{"compound": "IrH₂F⁺ → F⁺ + IrH₂ in the gas phase", "method": "ωB97M-V//ωB97X-D3(BJ)", "remark": "not checked against measurements", "D(0 K) [eV]": 12.01}
{"compound": "TaBr⁺ + Cl dissociation pathway of isolated TaClBr⁺", "method": "ωB97M-V//ωB97X-D3(BJ)", "remark": "not checked against measurements", "D(0 K) [eV]": 4.82}
{"compound": "the gas-phase dissociation C2F5Br⁻ → C2F5⁻ + Br", "system": "parent molecule: bromopentafluoroethane", "method": "ωB97M-V//ωB97X-D3(BJ)", "remark": "not checked against measurements", "D(0 K) [eV]": 1.95}
{"compound": "unimolecular decomposition SeS₂⁻ → S + SeS⁻ in vacuum", "method": "ωB97M-V//ωB97X-D3(BJ)", "remark": "not checked against measurements", "D(0 K) [eV]": 3.13}
{"compound": "gas-phase dissociation StBu⁻ → tBu + S⁻", "system": "parent molecule: tert-butanethiyl radical", "method": "ωB97M-V//ωB97X-D3(BJ)", "remark": "not checked against measurements", "D(0 K) [eV]": 2.90}
{"compound": "reaction TaCl⁺(g) → Ta⁺(g) + Cl(g)", "method": "ωB97M-V//ωB97X-D3(BJ)", "remark": "not checked against measurements; includes a large, rough spin-orbit shift; an atom's spin-orbit lowering may be too small", "D(0 K) [eV]": 4.38}
{"compound": "the gas-phase dissociation SeH(SiMe3)⁻ (in loosely held pieces) → SeH⁻ + SiMe3", "method": "ωB97M-V//ωB97X-D3(BJ)", "remark": "not checked against measurements; the ion is at best metastable", "D(0 K) [eV]": 0.89}
{"compound": "BO₂⁺ → O⁺ + BO in the gas phase", "method": "ωB97M-V//ωB97X-D3(BJ)", "remark": "not checked against measurements; unsure, as CCSD(T) disagrees", "D(0 K) [eV]": 6.48}
{"compound": "gas-phase dissociation Ir(acac)2⁻ → Ir(acac)⁻ + acac", "system": "acac: acetylacetonato", "method": "ωB97M-V//ωB97X-D3(BJ)", "remark": "not checked against measurements; a ground state's spin is unsure", "D(0 K) [eV]": 5.29}
{"compound": "the gas-phase dissociation PH2(SiH3)⁻ → PH(SiH3) + H⁻", "method": "ωB97M-V//ωB97X-D3(BJ)", "remark": "not checked against measurements; the ion is at best metastable", "D(0 K) [eV]": 2.09}
{"compound": "gas-phase reaction SiBr₂I₂⁻ → SiBr₂I + I⁻", "method": "ωB97M-V//ωB97X-D3(BJ)", "remark": "not checked against measurements", "D(0 K) [eV]": 1.60}
{"compound": "gas-phase dissociation MeCp⁻ → C6H6 (SMILES CC1=CC=C[C]1) + H⁻", "system": "parent molecule: methylcyclopentadienyl radical", "method": "ωB97M-V//ωB97X-D3(BJ)", "remark": "not checked against measurements", "D(0 K) [eV]": 5.73}
{"compound": "gas-phase dissociation ZnCl(NEtMe)⁻ → ZnCl + NEtMe⁻", "method": "ωB97M-V//ωB97X-D3(BJ)", "remark": "not checked against measurements", "D(0 K) [eV]": 2.81}
{"compound": "the gas-phase dissociation ZnEt2(NHMe2)⁺ → ZnEt2 + HNMe2⁺", "method": "ωB97M-V//ωB97X-D3(BJ)", "remark": "not checked against measurements", "D(0 K) [eV]": 1.58}
{"compound": "gas-phase dissociation SiMeF⁺ → SiF + CH3⁺", "method": "ωB97M-V//ωB97X-D3(BJ)", "remark": "not checked against measurements", "D(0 K) [eV]": 4.23}
{"compound": "gas-phase reaction GeH₃(OH)⁻ → GeH₂(OH) + H⁻", "method": "ωB97M-V//ωB97X-D3(BJ)", "remark": "not checked against measurements; the ion is at best metastable", "D(0 K) [eV]": 2.00}
{"compound": "gas-phase dissociation ZnCl(iPr-amd)⁻ → Zn(iPr-amd) + Cl⁻", "system": "iPr-amd: N,N'-diisopropylacetamidinato", "method": "ωB97M-V//ωB97X-D3(BJ)", "remark": "not checked against measurements", "D(0 K) [eV]": 1.29}
{"compound": "gas-phase dissociation NHEt⁺ (rearranged) → NEt⁺ (rearranged) + H", "system": "parent molecule: ethylaminyl radical", "method": "ωB97M-V//ωB97X-D3(BJ)", "remark": "not checked against measurements", "D(0 K) [eV]": 5.22}
{"compound": "the gas-phase dissociation MoO2Cl2(py)⁺ (rearranged) → MoOCl2(py) + O⁺", "system": "py: pyridine", "method": "ωB97M-V//ωB97X-D3(BJ)", "remark": "not checked against measurements; a ground state's spin is unsure", "D(0 K) [eV]": 9.83}
{"compound": "IrOCl⁺ + O dissociation pathway of isolated IrO₂Cl⁺", "method": "ωB97M-V//ωB97X-D3(BJ)", "remark": "not checked against measurements; unsure, as CCSD(T) disagrees", "D(0 K) [eV]": 4.11}
{"compound": "gas-phase dissociation MoMeF4⁺ → MoF4 + CH3⁺", "method": "ωB97M-V//ωB97X-D3(BJ)", "remark": "not checked against measurements; a ground state's spin is unsure", "D(0 K) [eV]": 2.16}
{"compound": "gas-phase dissociation styrene⁺ → Ph + C2H3⁺", "method": "ωB97M-V//ωB97X-D3(BJ)", "remark": "not checked against measurements", "D(0 K) [eV]": 5.14}
{"compound": "ZrFCl₃⁺ → F⁺ + ZrCl₃ in the gas phase", "method": "ωB97M-V//ωB97X-D3(BJ)", "remark": "not checked against measurements", "D(0 K) [eV]": 12.56}
{"compound": "C₂H₅⁺ + I dissociation pathway of isolated C₂H₅I⁺", "system": "parent molecule: iodoethane", "method": "ωB97M-V//ωB97X-D3(BJ)", "remark": "not checked against measurements", "D(0 K) [eV]": 1.15}
{"compound": "unimolecular decomposition SnH₂I₂⁻ → H + SnHI₂⁻ in vacuum", "method": "ωB97M-V//ωB97X-D3(BJ)", "remark": "not checked against measurements", "D(0 K) [eV]": 1.35}
{"compound": "gas-phase dissociation YH2(OH)⁺ (rearranged) → YH2 + OH⁺", "method": "ωB97M-V//ωB97X-D3(BJ)", "remark": "not checked against measurements", "D(0 K) [eV]": 11.49}
{"compound": "gas-phase dissociation Si2H5(NiPr2)⁺ → NiPr2⁺ (rearranged) + Si2H5", "system": "parent molecule: (diisopropylamino)disilane", "method": "ωB97M-V//ωB97X-D3(BJ)", "remark": "not checked against measurements", "D(0 K) [eV]": 1.28}
{"compound": "gas-phase dissociation InMe2(SiMe3)⁺ → InMe2 + SiMe3⁺", "method": "ωB97M-V//ωB97X-D3(BJ)", "remark": "not checked against measurements", "D(0 K) [eV]": 1.49}
{"compound": "the gas-phase dissociation ZrCl3(StBu)⁻ → ZrCl3 + StBu⁻", "method": "ωB97M-V//ωB97X-D3(BJ)", "remark": "not checked against measurements", "D(0 K) [eV]": 3.20}
{"compound": "the gas-phase dissociation AlMe(Me-amd)⁻ → Al(Me-amd)⁻ + CH3", "system": "Me-amd: N,N'-dimethylacetamidinato", "method": "ωB97M-V//ωB97X-D3(BJ)", "remark": "not checked against measurements", "D(0 K) [eV]": 2.80}
{"compound": "gas-phase dissociation SiF2(OiPr)⁻ → SiF2 + OiPr⁻", "method": "ωB97M-V//ωB97X-D3(BJ)", "remark": "not checked against measurements", "D(0 K) [eV]": 3.18}
{"compound": "gas-phase dissociation GeH3(OSiMe3)⁻ → GeH3 + OSiMe3⁻", "method": "ωB97M-V//ωB97X-D3(BJ)", "remark": "not checked against measurements; the ion is at best metastable", "D(0 K) [eV]": 1.00}